## tetragonal Sc₄Co [I4/m], (101) slab, 5.9 Å film
GAM results
density of states N(E) averaged over approximately EF ± 0.2 eV: 1.859 states/eV per atom